Computed values

At the r2SCAN level, Cs6OTe2 (P-3m1) (at 0.5 GPa) shows an optical transition energy (median) of 5.441 eV.